Computed values

Compound; System; Functional; Remark; Result
non-crystalline Ga-Zn oxide of metal composition Ga:Zn = 1:2; "Ga atom (bonded to 4 O; 3.22 Å from the defect) at interstitial H (charge +1; as a hydroxyl; nearest metals Zn at 2.3 Å, Zn at 2.4 Å, Ga at 2.6 Å, Zn at 2.7 Å and Zn at 3.1 Å)"; HSE06 on r2SCAN geometries; "such values missed their lab check; a learned potential made the glass; includes a lasting rearrangement of the glass; the sign means little, as η is near 1"; quadrupole coupling C_Q of ⁷¹Ga -26.6 MHz
borophosphosilicate glass (BPSG) with 3 B and 2 P atoms per 14 Si atoms (Si28B6P4O75 cell); reaction Si-O + H2S → Si-SH + H-O of one molecule with one Si-O bond, at one 1.62 Å bond picked for a low transition state, with the attacked Si bonded to 4 O, and the leaving O to 2 Si at an angle of 144° to the bond; r2SCAN+rVV10; "not checked against measurements; the glass is a bond-switching model"; energy of the molecule beside the bond before it reacts (relative to the free gas and the empty glass) -0.33 eV
reaction Mo(cyclo[CCHCHCHCH])(Cp)* → Mo(Cp)* + cyclo[CCHCHCHCH]* on Mo(111); -; harmonic transition-state theory on optB88-vdW//rev-vdW-DF2; "the same calculation in rev-vdW-DF2 missed its lab check on barriers; an adsorbate's ring lies on the surface, and has nearly left its metal; the barrier may be far too high, as the path may not begin at the reactant's lowest pose"; "log10 of the forward rate constant in s⁻¹ (200 °C) 3.5; log10 of the forward rate constant in s⁻¹ (300 °C) 5.1; log10 of the forward rate constant in s⁻¹ (400 °C) 6.2"
amorphous In-Ga-Zn-O (In:Ga:Zn = 1:3:6); "O atom (bonded to 1 In, 1 Ga and 2 Zn; 3.26 Å from the defect) at interstitial H (charge -1; as a hydroxyl; nearest metals Zn at 2.6 Å, Zn at 2.6 Å, Zn at 2.6 Å, Ga at 2.6 Å and Zn at 2.8 Å)"; HSE06 on r2SCAN geometries; "such values missed their lab check; a learned potential made the glass; it may ionize in a larger cell; metals trap two of the electrons, and in HSE06 such forms are almost never as stable as charge +1; includes a lasting rearrangement of the glass"; quadrupole coupling C_Q of ¹⁷O 3.01 MHz